[r2SCAN+rVV10] La2YS5 [P21/m], no spin: calculated minimum direct band gap = 0.93 eV
[r2SCAN] LaCuZrN2 [P3m1]: calculated minimum direct band gap = 0.92 eV
[HSE06] ThTiO4 [I41/a]: calculated minimum direct band gap = 5.55 eV
[HSE06] BaYZr2O5N [P1]: calculated minimum direct band gap = 4.41 eV